| formula | system | functional | remark | result |
|---|---|---|---|---|
| the reaction SiH2F2* → SiH2F* + F* on Si-terminated ZrSi2(021) (axes c < a < b) | - | RPBE//rev-vdW-DF2 | not checked against measurements | ΔE$_{rxn}$ (species adsorbed separately) -0.68 eV |
| reaction AlH(EtCp)* → AlH* + (EtCp)* on Al-terminated Ni2Al3(10-11) | - | RPBE//rev-vdW-DF2 | this method puts whole depositions too far uphill | ΔE$_{rxn}$ (species adsorbed separately) -0.34 eV |
| otherwise H-terminated diamond(001)-(2×1) surface | reaction NH2* → NH* + H* (decomposition of an adsorbed fragment; the group's H moves to a surface C atom that is bonded to its site) at the two atoms of one dimer (C-NH2 and bare C), 1.01 nm² surface cell | ωB97M-V//r2SCAN+rVV10 with a CCSD(T) cluster correction | not checked against measurements | Δ$_{r}$E -0.31 eV |
| surface reaction PFO_ads → PO_ads + F_ads on single-crystal Co(0001) | - | r2SCAN+rVV10//rev-vdW-DF2 | not checked against measurements | ΔE$_{rxn}$ (species adsorbed separately) -0.16 eV |
| monolayer MoS$_{2}$ with top-side S vacancies at one per 16 top S sites | etch step XeF2(g) → F (held as an anion, near the surface but with no covalent bond to it) + F (on 3 Mo) + Xe (near the surface, with no covalent bond to it) (XeF2 breaking its Xe-F bond), 1.40 nm² surface cell | rev-vdW-DF2//r2SCAN+rVV10 | not checked against measurements | ΔE$_{rxn}$ from isolated reactants to product -1.87 eV |
| reaction Hf(CpH)(NH2)Cl* → Hf(NH2)Cl* + CpH* on Hf/N-terminated HfN(100) | - | RPBE//rev-vdW-DF2 | this method puts whole depositions too far uphill | ΔE$_{rxn}$ (species adsorbed separately) 0.62 eV |
| SiBrN(CH$_{3}$)$_{2}$(ads) → SiN(CH$_{3}$)$_{2}$(ads) + Br(ads) on tetragonal MoSi$_{2}$(110) (Mo/Si termination) | - | RPBE//rev-vdW-DF2 | not checked against measurements | ΔE$_{rxn}$ (species adsorbed separately) 0.00 eV |
| WO$_{3}$ glass | reaction W-O + NH3 → W-NH2 + H-O of one molecule with one W-O bond, typical site: r(W–O) = 1.69 Å, attacked W bonded to 6 O, leaving O bonded to 1 W | rev-vdW-DF2 on r2SCAN+rVV10 geometries | the same calculation in r2SCAN+rVV10 missed its lab check on reaction energies; a learned potential made the glass; its cells are open ones, with large voids; the search is unsure in glasses with a metal; the attacked bond doesn't fully break | net reaction energy E$_{rxn}$ (reference: molecule in vacuum and empty glass matrix, negative values favorable) 0.16 eV |
| rutile-structured SnO$_{2}$ (110) surface without adsorbates | etch step SF4(g) → F (on 1 Sn) + SF3 (on 1 O) (SF4 breaking its S-F bond), 1.29 nm² surface cell | HSE06-D3(BJ)//r2SCAN+rVV10 | not checked against measurements; sensitive to the slab's thickness | ΔE$_{rxn}$ from isolated reactants to product -1.97 eV |
| HCOOH* dissociation to HCOO* and H* on the Ru(0001) surface at a Cp precoverage of 1.9 nm⁻² | surface cell area 1.59 nm² | rev-vdW-DF2 | not checked against measurements | ΔE$_{rxn}$ (species adsorbed separately) -1.38 eV |
| the reaction Ni(CH2CHCH2)2* → Ni(CH2CHCH2)(CH2CCH2)* + H* on Ni-terminated δ-Ni2Si(100) (axes b < a < c) | - | r2SCAN+rVV10//rev-vdW-DF2 | this method puts whole depositions too far uphill | ΔE$_{rxn}$ (species adsorbed separately) 0.41 eV |
| cleavage of AlH$_{2}$I* into AlH$_{2}$* + I* on a D0₂₃ ZrAl$_{3}$(110) slab terminated by Al | - | r2SCAN+rVV10//rev-vdW-DF2 | this method puts whole depositions too far uphill | ΔE$_{rxn}$ (species adsorbed separately) 0.08 eV |
| the reaction Cu(acac)* + H* → Cu* + Hacac* on Al/Cu-terminated θ-CuAl2(101) | Hacac: acetylacetone (enol), acac: acetylacetonate | RPBE//rev-vdW-DF2 | this method puts whole depositions too far uphill | ΔE$_{rxn}$ (species adsorbed separately) 1.11 eV |
| otherwise uncovered germanium (001) surface with 2×1 periodicity | reaction Al(CH3)2* → AlCH3* + CH3* (decomposition of an adsorbed fragment; the group's CH3 moves to a surface Ge atom that is three or more bonds from its site, and its Al atom bonds to a surface Ge atom that is two bonds from its site) at the two atoms of one dimer (Ge-Al(CH3)2 and Ge-CH3), 2.56 nm² surface cell | rev-vdW-DF2//r2SCAN+rVV10 | not checked against measurements; a state with two lone dangling bonds may have a lower, spin-polarized form | Δ$_{r}$E 0.22 eV |
| Rh(C$_{2}$H$_{4}$)(acac)(ads) → Rh(C$_{2}$H$_{4}$)(ads) + acac(ads) on Rh(100) | acac: acetylacetonate | RPBE//rev-vdW-DF2 | this method puts whole depositions too far uphill | ΔE$_{rxn}$ (species adsorbed separately) -0.02 eV |
| dissociation of adsorbed AlH(CH$_{3}$)$_{2}$ into adsorbed Al(CH$_{3}$)$_{2}$ and H on Al/Rh-terminated RhAl(110) with 11.9 preadsorbed F atoms per nm² | surface cell area 1.01 nm² | r2SCAN+rVV10//rev-vdW-DF2 | this method puts whole depositions too far uphill; the surface itself rearranges; an adsorbed state may be short-lived; it may split as it lands; the layer rearranges into a lower form than its reference; the layer has a lower arrangement that the search missed; may include a further rebuilding of the surface | ΔE$_{rxn}$ (species adsorbed separately) -0.27 eV |
| otherwise clean Si0.5Ge0.5(001)-2×1, strained to the lattice of Si (−2.0%) | reaction SiCl3* → SiCl2* + Cl* (decomposition of an adsorbed fragment; the group's Cl moves to a surface Si atom that is two bonds from its site, and its Si atom bonds to a surface Ge atom that is two bonds from its site) at the two atoms of one dimer (Si-SiCl3 and Si-Cl), 2.36 nm² cell | rev-vdW-DF2//r2SCAN+rVV10 | not checked against measurements; a state with two lone dangling bonds may have a lower, spin-polarized form; one random arrangement of the alloy | Δ$_{r}$E 0.32 eV |
| surface reaction CH$_{3}$C(CH$_{2}$)(CH$_{3}$)NH$_{2}$_ads → CH$_{3}$C(CH$_{2}$)$_{2}$NH$_{2}$_ads + H_ads on single-crystal Pt(111) | - | RPBE//rev-vdW-DF2 | not checked against measurements | ΔE$_{rxn}$ (species adsorbed separately) -0.05 eV |
| (0001) surface of GaN with an Cl : top-Ga ratio of 3 : 4 | etch step *GaCl2 + *N + HF(g) + HF(g) → *GaCl2-F + *N-H + HF(g), where F is shared with Ga and Ga (HF splitting its H-F bond over GaCl2 and N, with a second HF as the proton's relay), 1.05 nm² surface cell | r2SCAN+rVV10 | not checked against measurements; other bonds change too; the polar slab has an unscreened field; the product isn't quite the equation's | ΔE (separated reactants → separated products) 0.50 eV; ΔE from separated reactants to adsorbed products, prior to desorption 0.29 eV |
| reaction HfCp2Cl* → HfCp2* + Cl* on Si-terminated HfSi(210) (axes b < c < a) | - | rev-vdW-DF2 | this method puts whole depositions too far uphill | ΔE$_{rxn}$ (species adsorbed separately) 0.74 eV |
| fluorinated rutile TiO$_{2}$(110) (5.2 terminal F/nm², 5.2 bridging F/nm²) | etch step *TiF2 + *O + HF(g) + H2O(g) → *TiF2-F + *O-H + H2O(g) (HF splitting its H-F bond over TiF2 and O, with H2O as the proton's relay), initial bond lengths of one Ti at the site: Ti–O 1.86, 1.90, 1.90, 2.02 Å and Ti–F 1.97, 1.97 Å, 1.15 nm² cell | r2SCAN+rVV10 | not checked against measurements; sensitive to the slab's thickness; the product is barely a minimum; the surface is metastable, as it has a lower form | ΔE from separated reactants to adsorbed products, prior to desorption -0.26 eV |
| surface reaction Ti(N(CH$_{3}$)$_{2}$)Cl$_{2}$(ads) → TiCl$_{2}$(ads) + N(CH$_{3}$)$_{2}$(ads) on Ti$_{5}$Si$_{3}$(0001) with mixed Si/Ti termination | - | RPBE//rev-vdW-DF2 | this method puts whole depositions too far uphill; the program warned about an electronic state | ΔE$_{rxn}$ (species adsorbed separately) 0.21 eV |
| reaction cyclo[CH(SiCl)CHCHCHCH]* → (Cp)* + SiCl* on Si-terminated Mo$_{5}$Si$_{3}$(110) | - | r2SCAN+rVV10//rev-vdW-DF2 | not checked against measurements | ΔE$_{rxn}$ (species adsorbed separately) 0.41 eV |
| ligand dissociation step on Ir(100) (BHOC(CF$_{3}$)(CHC(CF$_{3}$)(O))* → hfac* + BH*) | hfac: hexafluoroacetylacetonate | RPBE//rev-vdW-DF2 | not checked against measurements | ΔE$_{rxn}$ (species adsorbed separately) -0.56 eV |